DFT results

Formula & Symmetry & System & Method & Remark & Surface energy γ [J/m^2] \\
\hline
C54 TiSi2 & Fddd & (001) surface, 4.3 Å film & SevenNet-0 (machine-learned potential) & - & 1.38 \\
niccolite (NiAs) & - & (11-20) facet, 5.4 Å film & PBE & doubtful: it includes the strain energy of another functional's geometry & 1.02 \\